DFT results

Within rev-vdW-DF2, RuO(acac)* on Ru(10-15) (acac: acetylacetonate) is found to have a q_Bader(ads) of -1.06 e, a ΔΦ (after minus before adsorption) at one adsorbate per 1.35 nm² of -0.25 eV and a highest harmonic wavenumber of the adsorbate of 3045 cm-1.